gas-phase reaction Ru(thd)2(CO)2 → Ru(thd)(CO)2 + thd, thd: 2,2,6,6-tetramethyl-3,5-heptanedionato; PBE0-D3(BJ) (remark: not checked against measurements); DH_298 (bond dissociation enthalpy): 315.2 kJ/mol; reaction entropy ΔS_r (298 K, 1 bar): 250 J/(mol K)
wurtzite AlN with Zn on 12.5% of the cation sites and Ti on 12.5% of the cation sites, stress-free, one quasi-random Al36Zn6Ti6N48 cell, lowest unconstrained path found for polarization reversal in 48 formula units; HSE06 on r²SCAN+rVV10 geometries; calculated band gap (at the transition state): 2.45 eV